Computed values

Calculations on Pt$_2$Pd$_2$Al$_3$Zn (space group Fmm2, No. 42) with GGA-PBEsol yield a near-Fermi-level density of states (DOS, window half-width ≈ 0.4 eV) of 0.364 states/eV per atom and an energy relative to the composition-weighted average of PtPdZn$_2$ and PtPdAl$_2$ in their Pmmm forms of -8.009 meV atom⁻¹. With DFT-LDA, we obtain for ordered Sn$_{0.5}$Ge$_{0.25}$Si$_{0.25}$ (space group P3m1, No. 156) a near-Fermi-level density of states (DOS, window half-width ≈ 0.4 eV) of 0.114 states/eV per atom. With GGA-PBE, we obtain for NbWTe4 (space group P-6m2, no. 187) (remark: doubtful: the average over energy may be far from the value at the Fermi level itself, and can even change the other way) a near-Fermi-level density of states (DOS, window half-width ≈ 0.4 eV) of 0.473 states/eV per atom. With DFT-LDA, we obtain for VNbO4 (space group Pmma) a near-Fermi-level density of states (DOS, window half-width ≈ 0.4 eV) of 0.408 states/eV per atom, a spin polarization near E$_F$ of 49.89 % and a largest single-site spin moment (m$_{max}$) of 1.404 μ_B. Calculations on a neutral germanium antisite on the tin site in GeSiCSn (space group P3m1, No. 156) (36-atom cell) with AM05 yield a near-Fermi-level density of states (DOS, window half-width ≈ 0.4 eV) of 0.099 states/eV per atom. Calculations on a neutral gallium vacancy defect (next to 3 As and 1 P) in Ga$_4$N$_2$PAs (space group P3m1, No. 156) (32-atom cell) with GGA-PBEsol yield a near-Fermi-level density of states (DOS, window half-width ≈ 0.4 eV) of 0.137 states/eV per atom. With rVV10, we obtain for bismuth incorporated on the tin sublattice in ZrSnTe$_4$ (space group P-3m1, No. 164) (1 in 4) a near-Fermi-level density of states (DOS, window half-width ≈ 0.4 eV) of 0.522 states/eV per atom. Calculations on MgCu2-type ZrW$_2$ with GGA-PBE yield a near-Fermi-level density of states (DOS, window half-width ≈ 0.4 eV) of 0.495 states/eV per atom. Calculations on WAsI (space group Pm, No. 6) with r2SCAN+D3(BJ) yield a near-Fermi-level density of states (DOS, window half-width ≈ 0.4 eV) of 0.445 states/eV per atom. Calculations on Si3CGe2 (space group I-4m2) with GGA-PBEsol (remark: doubtful) yield a near-Fermi-level density of states (DOS, window half-width ≈ 0.4 eV) of 0.136 states/eV per atom. Calculations on tin incorporated on the gallium sublattice in GaSb (space group I-4m2, No. 119) (25% Sn) with GGA-PBE yield a near-Fermi-level density of states (DOS, window half-width ≈ 0.4 eV) of 0.445 states/eV per atom. With WC, we obtain for a nanosheet of NbSTe$_3$W a near-Fermi-level density of states (DOS, window half-width ≈ 0.4 eV) of 0.641 states/eV per atom. With r2SCAN+rVV10, we obtain for a neutral Si vacancy (site 8 of 9) in Si3C (space group P3m1) (36-atom cell) a near-Fermi-level density of states (DOS, window half-width ≈ 0.4 eV) of 0.142 states/eV per atom. With GGA-PBE, we obtain for W2FeB2 (space group Immm) a near-Fermi-level density of states (DOS, window half-width ≈ 0.4 eV) of 0.590 states/eV per atom. Calculations on RhIrO$_4$ (space group Cmmm, No. 65) with WC yield a near-Fermi-level density of states (DOS, window half-width ≈ 0.4 eV) of 0.514 states/eV per atom. With PBE+D3(BJ), we obtain for a neutral H interstitial in MoVS2Se2 (space group P-6m2) (24-atom cell) a near-Fermi-level density of states (DOS, window half-width ≈ 0.4 eV) of 0.337 states/eV per atom, a net magnetic moment of the simulation cell (spin only) of 0.007 μ_B and a largest single-site spin moment (m$_{max}$) of 0.002 μ_B. With GGA-PBE, we obtain for Pt$_3$In$_5$Al (space group P3m1, No. 156) a near-Fermi-level density of states (DOS, window half-width ≈ 0.4 eV) of 0.393 states/eV per atom. With GGA-PBE, we obtain for Zn$_4$La$_2$C$_2$AsP (space group P4mm, No. 99) (remark: doubtful) a near-Fermi-level density of states (DOS, window half-width ≈ 0.4 eV) of 0.141 states/eV per atom. Calculations on a substitutional strontium dopant in La (space group I4/mmm, No. 139) (1 in 36) with r²SCAN yield a near-Fermi-level density of states (DOS, window half-width ≈ 0.4 eV) of 1.498 states/eV per atom. Calculations on MgSnZn$_6$O$_8$ (space group Cm, No. 8) with GGA-PBEsol yield a near-Fermi-level density of states (DOS, window half-width ≈ 0.4 eV) of 0.038 states/eV per atom. Calculations on ScZr$_3$N (space group Cmcm, No. 63) with LDA (VWN) (remark: doubtful: the average over energy may be far from the value at the Fermi level itself, and can even change the other way) yield a near-Fermi-level density of states (DOS, window half-width ≈ 0.4 eV) of 0.731 states/eV per atom. Calculations on boron incorporated on the phosphorus sublattice (site 1 of 2) in Mn$_2$P (space group P-62m, No. 189) (11.1% B) with GGA-PBE yield a near-Fermi-level density of states (DOS, window half-width ≈ 0.4 eV) of 0.827 states/eV per atom, a spin polarization near E$_F$ of 24.57 %, a net magnetic moment of the simulation cell (spin only) of 28.85 μ_B and a largest single-site spin moment (m$_{max}$) of 2.526 μ_B. With GGA-PBEsol, we obtain for Pb$_2$ZrTaO$_6$ (space group P4/mmm, No. 123) a near-Fermi-level density of states (DOS, window half-width ≈ 0.4 eV) of 0.374 states/eV per atom. Calculations on a neutral cadmium vacancy defect in Li$_4$PdCdIn$_2$ (space group R3m, No. 160) (32-atom cell) with GGA-PBEsol yield a near-Fermi-level density of states (DOS, window half-width ≈ 0.4 eV) of 0.349 states/eV per atom. With rev-vdW-DF2, we obtain for a neutral germanium antisite on the tin site in ordered Sn$_{0.5}$Ge$_{0.5}$Se$_2$ (space group P2/m, No. 10) (under +1.5% of biaxial strain in the (100) plane ({0001} on the underlying hexagonal axes), 24-atom cell) a near-Fermi-level density of states (DOS, window half-width ≈ 0.4 eV) of 0.305 states/eV per atom. With WC, we obtain for Ti$_2$AlN (space group P6$_3$/mmc, No. 194) a near-Fermi-level density of states (DOS, window half-width ≈ 0.4 eV) of 0.448 states/eV per atom. Calculations on GeBiSbTe4 (space group C2/m, no. 12) with r²SCAN yield a near-Fermi-level density of states (DOS, window half-width ≈ 0.4 eV) of 0.411 states/eV per atom. With r²SCAN, we obtain for Nb2W2Al11Zn (space group Cm) (far pair) a near-Fermi-level density of states (DOS, window half-width ≈ 0.4 eV) of 0.226 states/eV per atom and a binding energy E$_b$ of the defect pair (negative for attraction) of 0.189 eV. Calculations on nitrogen incorporated on the carbon sublattice (site 4 of 5) in Hf$_2$Ta$_2$VC$_5$ (space group R3m, No. 160) (20% N) with r²SCAN yield a near-Fermi-level density of states (DOS, window half-width ≈ 0.4 eV) of 0.289 states/eV per atom. Calculations on Mo2C (space group Pbcn) with PW91 yield a near-Fermi-level density of states (DOS, window half-width ≈ 0.4 eV) of 0.555 states/eV per atom. Calculations on LuThAl$_6$ (space group P-6m2, No. 187) with r2SCAN+SOC yield a near-Fermi-level density of states (DOS, window half-width ≈ 0.4 eV) of 0.282 states/eV per atom. Calculations on PbSiGe2 (space group P3m1) with GGA-PBE yield a near-Fermi-level density of states (DOS, window half-width ≈ 0.4 eV) of 0.172 states/eV per atom.